Computed values

## oxygen-vacancy–hydrogen complex near the interface of o-Hf0.5Zr0.5O2(100) grown on a-SiO2, 1.9 Å into the a-SiO2 from interface 1
hybrid DFT (HSE06) results
remark: one site in one model; not checked against measurements
dissociation energy for release of a free H atom, defect charge q = 0 in both initial and final states: 0.50 eV
binding energy (positive if bound) relative to a free H atom (Fermi level at the CBM of orthorhombic Hf0.5Zr0.5O2): 3.55 eV

## Pt on Si's site with added H near the interface of SiO2 on Si0.75Ge0.25(001) strained to Si, 3.4 Å into the Si0.75Ge0.25 from interface 1
hybrid DFT (HSE06) results
remark: one site in one model; not checked against measurements
dissociation energy for release of a free H atom, defect charge q = +1 in both initial and final states: 2.49 eV
dissociation energy for release of a free H atom, defect charge q = 0 in both initial and final states: 2.27 eV
dissociation energy for release of a free H atom, defect charge q = -1 in both initial and final states: 2.63 eV
dissociation energy for release of a free H atom, defect charge q = -2 in both initial and final states: 2.54 eV
binding energy of H in the p-type limit (E_F at the Si0.75Ge0.25 VBM, free-atom reference, positive if bound): 2.27 eV
H binding energy relative to the gas-phase atom (positive when bound, E_F midway between the VBM and CBM of Si0.75Ge0.25): 2.51 eV

## •N≡Si2Ga dangling bond with an added H, near the interface of Si3N4 on polar-face GaN, Ga-face (0001) GaN/a-Si3N4 interface 1, 1.4 Å into the Si3N4
hybrid DFT (HSE06) results
remark: one site in one model; the carrier is trapped on other atoms nearby; a lower structure may be missing; a form with H as a separate proton is probably lower; not checked against measurements
dissociation energy for release of a free H atom, defect charge q = 0 in both initial and final states: 4.16 eV
binding energy of H in the p-type limit (E_F at the GaN VBM, free-atom reference, positive if bound): 4.16 eV

## substitutional carbon (C_O) with additional hydrogen near the a-Al2O3/a-InGaZnO4 heterointerface, 0.1 Å into the a-InGaZnO4 from interface 2
DFT (r2SCAN) results
remark: one site in one model; includes a wider rearrangement of the stack; an unsure charge correction; its depth differs with its charge; the defect moves or rebonds away from this site; not checked against measurements
dissociation energy for release of a free H atom, defect charge q = +3 in both initial and final states: 3.97 eV